{"formula": "an O vacancy with added 2 H near the interface of amorphous HfO2 on amorphous SiO2", "case": "2.0 Å into the amorphous HfO2 from interface 1", "xc": "r2SCAN meta-GGA", "remark": "one site in one model; a metastable level in HSE06; the same calculation in HSE06 missed its lab check", "trap energy E_T − E_V for the +2/+1 transition, with respect to the a-HfO2 valence band [eV]": 4.08, "trap energy E_T − E_V for the +1/0 transition, with respect to the a-HfO2 valence band [eV]": 1.69}
{"formula": "extra O atom at an interstitial site near the amorphous HfO2/amorphous Al2O3 interface", "case": "0.9 Å into the amorphous HfO2 from interface 1, bonded to 1 Hf + 1 O at charge +2, bonded to 2 Al + 1 Hf at charge -2", "xc": "HISS", "remark": "one site in one model; includes a wider rearrangement of the stack; not converged with the cell's size; its depth differs with its charge; the same calculation in HSE06 missed its lab check", "trap energy E_T − E_V for the 0/-2 transition, with respect to the a-HfO2 valence band [eV]": 2.13}